Calculated properties

r²SCAN gives a neutral Nb-on-Ga antisite defect (Nb(Ga)) in tetragonal Nb-Zn-Ga compound NbZn2Ga (space group #123) (pure-element reservoirs, 32-atom supercell) an energy of formation of 1.75 eV.

vdW-DF2 predicts that orthorhombic lead mercury selenide PbHg3Se4 (space group #31) has a CBM effective mass of 0.94 m0.